Computed values

Task: estimate the r²SCAN result for orthorhombic BaSrCuAs₂ (Cmc2₁, no. 36) (+3% shear strain between [001] and [010]) (remark: doubtful: it relaxed to a cell whose proportions differ from the given one's by over 8%).
Answer: density of states within about 0.2 eV of the Fermi level 0.592 states/eV per atom, energy relative to the unstrained cell 1.524 meV/atom and shear stress 0.555 GPa